Computed values

Crystal  Symmetry  Theory  Remark  Enthalpy of formation [eV per atom]
Ca₂Zn₄AlSn₃  #21  PBEsol  doubtful: it relaxed to a cell whose proportions differ from the given one's by over 8%  -0.29
Hf₃Se  #63  PBEsol  -  -0.63
AgCd₂AlTe₄  #121  r2SCAN  -  -0.50
Ca2Cu2Ga  Immm  HSE06  doubtful: it includes the strain energy of another functional's geometry  -0.27
Co₂Ga₃  #164  vdW-DF2  doubtful: it includes the strain energy of another functional's geometry  -0.01
MgZn3Ge2Si2O12  P1  r2SCAN  -  -2.28
Ag₂HgGeS₃Te  #8  PBEsol  -  -0.18
Cr₃WMo₂C₆  #156  PBEsol  -  -0.12
Sc₃In₂Al₂N₇  #166  PBEsol  -  -1.18
Sc₄CN  #12  HSE06  doubtful: it includes the strain energy of another functional's geometry  -1.02
Cd₃Se₂Te  #43  PBEsol  -  -0.50
Ti₂VSn  #123  LDA  doubtful: it includes the strain energy of another functional's geometry  -0.24